Task: estimate the rev-vdW-DF2 result for a two-dimensional (2D) nanosheet of orthorhombic In₂ClBr [#38] (3 layers thick).
Answer: harmonic average of the effective mass of holes over crystal directions 0.260 m₀

Q: What does mBJ give for tetragonal Zr₂PbSiO₈ [#119] (remark: doubtful)?
A: The harmonic average of the effective mass of holes over crystal directions is 1.701 m₀.

Task: estimate the r2SCAN+D3(BJ) result for monoclinic Sb₄S₃Te₃ [#11].
Answer: harmonic average of the effective mass of holes over crystal directions 0.541 m₀

Task: estimate the rev-vdW-DF2 result for monoclinic InGa₃Te₂SeS [#8] (remark: doubtful: the gap is so narrow that the bands may be inverted).
Answer: harmonic average of the effective mass of holes over crystal directions 0.262 m₀

Task: estimate the PBE+D3(BJ) result for a two-dimensional (2D) nanosheet of trigonal BiTeI [#156] (3 layers thick).
Answer: harmonic average of the effective mass of holes over crystal directions 0.934 m₀

Q: What does revTPSS give for monoclinic WMoTe₂Se₂ [#6]?
A: The harmonic average of the effective mass of holes over crystal directions is 1.403 m₀.

Q: What does PBE+D3(BJ) give for Mg2SnGeO6 [Cm] (remark: doubtful)?
A: The harmonic average of the effective mass of holes over crystal directions is 4.375 m₀.

Q: What does DFT (PBEsol) give for orthorhombic LaY₂NbO₇ [#63]?
A: The harmonic average of the effective mass of holes over crystal directions is 1.916 m₀.

Q: What does DFT (PBEsol) give for rhombohedral NaLiTa₂O₆ [#146] (remark: doubtful)?
A: The harmonic average of the effective mass of holes over crystal directions is 2.330 m₀.

Task: estimate the DFT (PBEsol) result for rhombohedral NaBiSSe [#160] (remark: doubtful).
Answer: harmonic average of the effective mass of holes over crystal directions 0.774 m₀

Task: estimate the revTPSS result for a two-dimensional (2D) nanosheet of P-AuBr (2 layers thick) (remark: doubtful).
Answer: harmonic average of the effective mass of holes over crystal directions 0.386 m₀

Q: What does WC give for orthorhombic In₂Ga₃P₅ [#44]?
A: The harmonic average of the effective mass of holes over crystal directions is 0.162 m₀.